Calculated properties

Compound  Space group  System  Method  Remark  Result
Ru  #194  unsupported 0.68-nm-thick nanosheet with (11-20) faces, made, thickness: 5 atomic layers, top-side adsorbate: ordered F at 5 atoms/nm², temperature: 300 K, transport direction: [0001]  RPBE on rescaled r²SCAN geometries  not checked against measurements; functionals differ widely on its moments  ballistic conductance divided by width (G$_b$/W) 7.78 G₀/nm; area-normalized ballistic conductance 0.881 ×10¹⁵ S/m²; ballistic conductance per unit area normalised by its bulk value 0.534; fraction of bulk conductivity at the same constant scattering time 0.209; majority-spin fraction of the ballistic conductance 53 %; ballistic conductance ratio G/G$_{clean}$ (same crystallographic direction) 0.655
Nb$_3$Al  #223  unsupported 0.72-nm-thick nanosheet with (100) faces, made, 5 atomic layers thick, two Al/Nb-terminated surfaces, T = 300 K, current parallel to the more resistive in-plane <100> axis  DFT (r2SCAN)  not checked against measurements; magnetic here, unlike the bulk, perhaps spuriously; functionals differ widely on its moments  width-normalised ballistic conductance for a chemical potential shift of -0.2 eV 5.75 G₀/nm; width-normalised ballistic conductance for a chemical potential shift of -0.1 eV 5.94 G₀/nm; width-normalised ballistic conductance for a chemical potential shift of +0.1 eV 3.30 G₀/nm; width-normalised ballistic conductance for a chemical potential shift of +0.2 eV 3.47 G₀/nm
Pt$_2$Si  #139  unsupported 0.33-nm-thick nanosheet with (101) faces, made, 3 atomic layers thick, terminated on each side by Pt 0.82 Å above the next Si plane before relaxation, current in the [010] direction at 300 K  DFT (r2SCAN)  not checked against measurements  width-normalised ballistic conductance for a chemical potential shift of -0.2 eV 4.65 G₀/nm; width-normalised ballistic conductance for a chemical potential shift of -0.1 eV 4.54 G₀/nm; width-normalised ballistic conductance for a chemical potential shift of +0.1 eV 3.05 G₀/nm; width-normalised ballistic conductance for a chemical potential shift of +0.2 eV 2.42 G₀/nm
Ru$_2$Al$_3$  #139  unsupported 2.14-nm-thick nanosheet with (001) faces, made, 15 atomic layers thick, terminated on each side by Al 1.26 Å above the next Ru plane before relaxation, current in the [110] direction at 300 K  RPBE on rescaled r²SCAN geometries  not checked against measurements  width-normalised ballistic conductance for a chemical potential shift of -0.2 eV 15.9 G₀/nm; width-normalised ballistic conductance for a chemical potential shift of -0.1 eV 14.5 G₀/nm; width-normalised ballistic conductance for a chemical potential shift of +0.1 eV 12.5 G₀/nm; width-normalised ballistic conductance for a chemical potential shift of +0.2 eV 11.5 G₀/nm
Pt$_2$Al$_3$  #164  unsupported 1.48-nm-thick nanosheet with (01-12) faces, made, 21 atomic layers thick, [2-1-10] transport direction, T = 300 K  RPBE on rescaled r²SCAN geometries  not checked against measurements  ballistic conductance divided by width (G$_b$/W) 9.69 G₀/nm; area-normalized ballistic conductance 0.501 ×10¹⁵ S/m²; ballistic conductance per unit area normalised by its bulk value 1.06; fraction of bulk conductivity at the same constant scattering time 0.741
TiSi$_2$  #70  unsupported 3.1-nm-thick nanosheet with (111) faces, made, slab of 50 atomic planes at 300 K, two silicon-terminated surfaces, each cut 0.28 Å above the next silicon plane, current flow parallel to [1-10], indexed with a shortest and c longest  PBEsol on rescaled r²SCAN geometries  not checked against measurements; partly reconstructed from the ideal cut  width-normalised ballistic conductance for a chemical potential shift of -0.2 eV 20.9 G₀/nm; width-normalised ballistic conductance for a chemical potential shift of -0.1 eV 20.1 G₀/nm; width-normalised ballistic conductance for a chemical potential shift of +0.1 eV 16.4 G₀/nm; width-normalised ballistic conductance for a chemical potential shift of +0.2 eV 13.9 G₀/nm
WSi$_2$  #139  unsupported 4.09-nm-thick nanosheet with (110) faces, made, 18 atomic layers thick, [1-10] transport direction, T = 300 K  PBEsol on rescaled r²SCAN geometries  not checked against measurements  ballistic conductance divided by width (G$_b$/W) 13.1 G₀/nm; area-normalized ballistic conductance 0.249 ×10¹⁵ S/m²; ballistic conductance per unit area normalised by its bulk value 1.81; fraction of bulk conductivity at the same constant scattering time 1.07
TiAl  #123  unsupported 1.83-nm-thick nanosheet with (110) faces, made, hkl of the four-atom cell, 13 atomic planes, Al/Al terminations, at 300 K, transport direction [1-10]  PBEsol on rescaled r²SCAN geometries  not checked against measurements; functionals differ widely on its moments  width-normalised ballistic conductance for a chemical potential shift of -0.2 eV 17.6 G₀/nm; width-normalised ballistic conductance for a chemical potential shift of -0.1 eV 17.1 G₀/nm; width-normalised ballistic conductance for a chemical potential shift of +0.1 eV 16.8 G₀/nm; width-normalised ballistic conductance for a chemical potential shift of +0.2 eV 17.6 G₀/nm
PdSi  #62  unsupported 1.84-nm-thick nanosheet with (001) faces, made, 24 atomic layers thick, terminated on each side by Si 0.73 Å above the next Pd plane before relaxation, current in the [100] direction at 300 K  PBEsol + non-self-consistent spin-orbit coupling on rescaled r²SCAN geometries  not checked against measurements  width-normalised ballistic conductance for a chemical potential shift of -0.2 eV 9.69 G₀/nm; width-normalised ballistic conductance for a chemical potential shift of -0.1 eV 9.33 G₀/nm; width-normalised ballistic conductance for a chemical potential shift of +0.1 eV 11.8 G₀/nm; width-normalised ballistic conductance for a chemical potential shift of +0.2 eV 13.2 G₀/nm
PtAl$_2$  #225  unsupported 2.92-nm-thick nanosheet with (110) faces, made, 14 atomic layers thick, [1-10] transport direction, T = 300 K  DFT (r2SCAN)  not checked against measurements  ballistic conductance divided by width (G$_b$/W) 26.3 G₀/nm; area-normalized ballistic conductance 0.698 ×10¹⁵ S/m²; ballistic conductance per unit area normalised by its bulk value 0.784; fraction of bulk conductivity at the same constant scattering time 0.639
CuAl2  I4/mcm  free-standing 1.1 nm thick (100) film, 11 atomic layers, both faces Al-terminated and cut 1.09 Å above the next Al layer, with 3.5 Cl atoms/nm² adsorbed in an ordered layer on the top face, 300 K, current along [010]  RPBE on rescaled r²SCAN geometries  not checked against measurements; partly reconstructed from the ideal cut  ballistic conductance divided by width (G$_b$/W) 10.5 G₀/nm; area-normalized ballistic conductance 0.725 ×10¹⁵ S/m²; ballistic conductance per unit area normalised by its bulk value 0.769; fraction of bulk conductivity at the same constant scattering time 0.585; ballistic conductance ratio G/G$_{clean}$ (same crystallographic direction) 0.823
NbAs  #109  unsupported 2.95-nm-thick nanosheet with (001) faces, made, asymmetric slab of 20 atomic layers, ordered N adlayer (8.3 atoms/nm²) on the Nb-terminated top surface, 300 K, transport along the higher-conductivity in-plane <100> direction  PBEsol on rescaled r²SCAN geometries  not checked against measurements  width-normalised ballistic conductance for a chemical potential shift of -0.2 eV 13.2 G₀/nm; width-normalised ballistic conductance for a chemical potential shift of -0.1 eV 12.2 G₀/nm; width-normalised ballistic conductance for a chemical potential shift of +0.1 eV 6.21 G₀/nm; width-normalised ballistic conductance for a chemical potential shift of +0.2 eV 6.43 G₀/nm
TaSi2  P6222  free-standing 0.87 nm thick (0001) film, 4 atomic layers, 300 K, current along [10-10]  DFT (r2SCAN)  not checked against measurements  ballistic conductance divided by width (G$_b$/W) 5.85 G₀/nm; area-normalized ballistic conductance 0.518 ×10¹⁵ S/m²; ballistic conductance per unit area normalised by its bulk value 1.46; fraction of bulk conductivity at the same constant scattering time 1.16
TaC  #225  unsupported 0.45-nm-thick nanosheet with (100) faces, made, 2 atomic layers thick, [001] transport direction, T = 300 K  PBEsol + non-self-consistent spin-orbit coupling on rescaled r²SCAN geometries  not checked against measurements  width-normalised ballistic conductance for a chemical potential shift of -0.2 eV 5.24 G₀/nm; width-normalised ballistic conductance for a chemical potential shift of -0.1 eV 5.42 G₀/nm; width-normalised ballistic conductance for a chemical potential shift of +0.1 eV 5.99 G₀/nm; width-normalised ballistic conductance for a chemical potential shift of +0.2 eV 6.02 G₀/nm
Al$_2$Sc  #227  unsupported 1.16-nm-thick nanosheet with (110) faces, made, thickness 9 atomic layers, two Al-terminated surfaces, T = 300 K, I ∥ [1-10]  RPBE on rescaled r²SCAN geometries  not checked against measurements  ballistic conductance divided by width (G$_b$/W) 6.36 G₀/nm; area-normalized ballistic conductance 0.421 ×10¹⁵ S/m²; ballistic conductance per unit area normalised by its bulk value 0.789; fraction of bulk conductivity at the same constant scattering time 0.705
Ag  #225  unsupported 1.19-nm-thick nanosheet with (111) faces, made, thickness: 5 atomic layers, top-side adsorbate: ordered N at 6.9 atoms/nm², temperature: 300 K, transport direction: [10-1]  PBEsol on rescaled r²SCAN geometries  not checked against measurements; functionals differ widely on its moments  ballistic conductance divided by width (G$_b$/W) 8.44 G₀/nm; area-normalized ballistic conductance 0.559 ×10¹⁵ S/m²; ballistic conductance per unit area normalised by its bulk value 0.605; fraction of bulk conductivity at the same constant scattering time 0.365; ballistic conductance ratio G/G$_{clean}$ (same crystallographic direction) 0.603